Simulation summary

amorphous Co–Y–P (71 at.% Co, 11 at.% Y and 18 at.% P)
functional: r²SCAN
remark: a learned potential made the glass; this method failed its lab check
κ<sub>L</sub>(300 K): 0.69 W m-1 K-1

amorphous Co63Fe26B11
functional: r²SCAN
remark: a learned potential made the glass; this method failed its lab check
κ<sub>L</sub>(300 K): 0.97 W m-1 K-1